Simulation summary

With optB88-vdW//rev-vdW-DF2, we obtain for CuOCp adsorbed on Cu(111) (remark: the same calculation in rev-vdW-DF2 missed its lab check) a formation energy (reference phases: Cu(s), CH$_4$(g), H$_2$O(g), H$_2$(g)) of 6.29 eV.
Calculations on RuCl2(CO)2 adsorbed on Ru(0001) precovered with 5.9 N per nm² (1.02 nm² cell) with RPBE//rev-vdW-DF2 (remark: the same calculation in rev-vdW-DF2 missed its lab check on clean surfaces) yield an E$_{form}$ (ref. Ru(s), CH$_4$(g), H$_2$O(g), HCl(g), H$_2$(g)) of 3.05 eV and an E$_{ads}$ − E$_{ads}$(clean surface), positive if weaker of 1.37 eV.
With DFT-HSE06, we obtain for interstitial H near the interface of nitrided SiO2 on 4H-SiC(11-20) (3.8 Å into the amorphous SiO2 from interface 2, bonded to 1 N at charge +1, bonded to 1 Si at charge -1, Fermi level at the VBM of 4H-SiC, against H2 molecules) (remark: one site in one model; its depth differs with its charge; not checked against measurements) a formation energy (q = +1) of -1.38 eV.
Calculations on COOH adspecies on the Si termination of CoSi$_2$(111) with rev-vdW-DF2 (remark: this method missed its lab check) yield a formation energy (gas-phase references: H$_2$O, CH$_4$, H$_2$) of 1.28 eV.
With r2SCAN+rVV10//rev-vdW-DF2, we obtain for MoNCl$_3$(ads) on β-Mo$_2$N(001) (Mo/N-term.) (remark: the same calculation in rev-vdW-DF2 missed its lab check) a formation energy (reference phases: Mo(s), HCl(g), NH$_3$(g), H$_2$(g)) of -5.51 eV.
Calculations on O at an interstitial site in amorphous In-Ga-Zn oxide (In:Ga:Zn = 4:1:1 at. ratio) (where, in charge state 0, a peroxide bond joins an O bound to Zn (2.01 Å) and In (2.21, 2.65 Å) with an O bound to In (2.20, 2.26 Å), E$_F$ at the conduction band bottom, referenced to half the energy of O$_2$) with DFT-r2SCAN (remark: a learned potential made the glass; not checked against measurements, and a related check on crystals missed; one site in one model) yield a defect formation energy, q = -2 of -0.23 eV.
With rev-vdW-DF2, we obtain for SiHI$_2$/MoSi$_2$(110) (tetragonal phase, Mo/Si-terminated) (remark: this method missed its lab check; some starts fell apart, so it may be short-lived) a formation energy (gas-phase references: HI, SiH$_4$, H$_2$) of -3.95 eV.
Calculations on CH$_2$NC/Ir(111) with r2SCAN+rVV10//rev-vdW-DF2 (remark: the same calculation in rev-vdW-DF2 missed its lab check) yield a formation energy (gas-phase references: CH$_4$, NH$_3$, H$_2$) of 3.05 eV.
With rev-vdW-DF2, we obtain for CoH(PF$_3$)$_3$/Co(0001) (remark: this method missed its lab check; some starts fell apart, so it may be short-lived) a formation energy (reference phases: Co(s), HF(g), PH$_3$(g), H$_2$(g)) of -7.58 eV.
With RPBE//rev-vdW-DF2, we obtain for SiH2N(CH3)2 adsorbed on Mo(110) (remark: the same calculation in rev-vdW-DF2 missed its lab check) a formation energy referenced to gas-phase CH$_4$, NH$_3$, SiH$_4$ and H$_2$ of 0.67 eV.
With DD-PBE0, we obtain for nitrogen substituting for oxygen in amorphous indium gallium zinc oxide (In:Ga:Zn = 1:1:4) (O site, original bond lengths 1.82 Å (Ga), 1.89 Å (Zn), 1.92 Å (Zn), Fermi energy at the CBM, relative to ½N$_2$ and ½O$_2$) (remark: a learned potential made the glass; not checked against measurements, and a related check on crystals missed; a single hole may be bound too weakly; one site in one model) a defect formation energy, q = 0 of 4.41 eV.
Calculations on nitrogen substituting for oxygen in amorphous indium gallium zinc oxide (In:Ga:Zn = 5:1:3) (Fermi level at E$_c$, reference states 1/2 N$_2$ and 1/2 O$_2$, first shell of the O site before defect formation: Zn 1.99 Å, In 2.08 Å, Zn 2.12 Å, In 2.19 Å) with DFT-r2SCAN (remark: a learned potential made the glass; not checked against measurements, and a related check on crystals missed; one site in one model; may include the glass's own relaxation) yield a defect formation energy, q = +1 of 4.85 eV and a defect formation energy, q = -1 of 4.19 eV.
With rev-vdW-DF2, we obtain for surface-bound CH$_3$C on silicon-terminated tetragonal WSi$_2$(112) (remark: this method missed its lab check) an E$_{form}$ using CH$_4$ gas and H$_2$ gas as references of 1.34 eV.
With HISS, we obtain for N on O's site in amorphous InGaZnO4 of low density (4.75 g/cm³) (at an O site originally bonded to Ga at 1.86 Å, Ga at 1.89 Å, In at 2.23 Å, Fermi level at the conduction band minimum, against ½N2 and ½O2) (remark: a learned potential made the glass; not checked against measurements, and a related check on crystals missed; one site in one model; includes a lasting rearrangement of the glass) a defect formation energy, q = +1 of 5.97 eV.
With rev-vdW-DF2, we obtain for CH$_2$N on the N/Ti-terminated (100) surface of TiN (remark: this method missed its lab check) a formation energy (gas-phase references: CH$_4$, NH$_3$, H$_2$) of 1.84 eV.
Calculations on F on O's site in amorphous In-Ga oxide (In:Ga = 3:1) (mean over sites, Fermi level at the conduction band minimum, against ½F2 and ½O2) with HSE06 (relaxed in HSE06) (remark: a learned potential made the glass; not checked against measurements; some sites trap no further electrons; some of its traps are shallow in r2SCAN, and may ionise in a larger cell) yield a defect formation energy, q = -1 of 1.46 eV.
With r2SCAN+rVV10//rev-vdW-DF2, we obtain for RhH(PF$_3$)$_2$ on Si-terminated RhSi(011) in the MnP structure, indexed with b < a < c (remark: the same calculation in rev-vdW-DF2 missed its lab check) a formation energy (reference phases: Rh(s), HF(g), PH$_3$(g), H$_2$(g)) of -6.66 eV.
With DFT-PBEsol, we obtain for interstitial Al (Al$_\text{i}$) in cubic Al (space group Fm-3m) ((Al-Al)_Al dumbbell interstitial, ~⟨100⟩ orientation) (remark: not checked against measurements) a formation energy of 2.84 eV.
With DFT-HSE06, we obtain for one added water molecule (whole or as two hydroxyls) in amorphous In-Zn oxide (In:Zn = 2:1) (at a site beside a void where it rests at charge 0 as two hydroxyls, with O bonded to In at 2.19 Å, In at 2.22 Å, In at 2.29 Å, and O bonded to In at 2.14 Å, In at 2.22 Å, In at 2.50 Å, Fermi level at the conduction band minimum, against water vapour) (remark: a learned potential made the glass; not checked against measurements, and a related check on crystals missed; without dispersion; one site in one model) a defect formation energy, q = 0 of -0.63 eV.
Calculations on V_O near the a-HfO$_2$/a-InGaZn$_4$O$_7$ interface (z = 5.1 Å into a-InGaZn$_4$O$_7$ (z = 0 at interface 2), bonding neighbors: 2 Ga, 2 Zn, E$_F$ = 0 at the a-InGaZn$_4$O$_7$ VBM, O$_2$ molecules as chemical potential reference) with DFT-r2SCAN (remark: one site in one model; not checked against measurements) yield a formation energy (q = 0) of 4.34 eV.
Calculations on nitrogen substituting for oxygen in amorphous indium gallium zinc oxide (In:Ga:Zn = 1:3:2) (O position with first-shell Ga at 1.86, 1.89 Å and In at 2.19 Å in the undefected host, E$_F$ at the CB minimum, (1/2)N$_2$ and (1/2)O$_2$ as energy references) with DFT-r2SCAN (remark: a learned potential made the glass; not checked against measurements, and a related check on crystals missed; one site in one model; includes a lasting rearrangement of the glass) yield a defect formation energy, q = +1 of 5.75 eV.
Calculations on an interstitial O2 molecule in amorphous Ga-Zn oxide (Ga:Zn = 5:1) (at a site beside a void where it rests at charge 0 as a triplet O2 molecule, with O bonded to no metal, and O bonded to no metal, Fermi level at the conduction band minimum, against O2 gas) with DFT-r2SCAN (remark: a learned potential made the glass; not checked against measurements, and a related check on crystals missed; without dispersion; one site in one model) yield a defect formation energy, q = 0 of 0.60 eV, a defect formation energy, q = -1 of -0.21 eV and a defect formation energy, q = -2 of -0.57 eV.
With RPBE//rev-vdW-DF2, we obtain for SiBr2I adsorbed on Si-terminated NbSi2(10-12) (remark: the same calculation in rev-vdW-DF2 missed its lab check) a formation energy referenced to gas-phase HBr, SiH$_4$, HI and H$_2$ of -2.26 eV.
With rev-vdW-DF2, we obtain for CH$_3$N(C)CH/Rh(111) (remark: this method missed its lab check) a formation energy (gas-phase references: CH$_4$, NH$_3$, H$_2$) of 3.49 eV.